Calculated properties

When a Zn substitutional on Al (ZnAl) in cubic Al8SbAs7 (F-43m, cubic) (ordered-alloy host, Wyckoff position 16e, coordinated by 3 As and 1 Sb (mean bond length 2.49 Å)) is calculated with DD-RSH-CAM, the minimum Zn–As interatomic distance in charge state 0 is 2.45 Å, the Zn displacement from the ideal lattice site, charge state 0 is 0.14 Å, the minimum Zn–As interatomic distance in charge state -1 is 2.47 Å and the Zn displacement from the ideal lattice site, charge state -1 is 0.04 Å.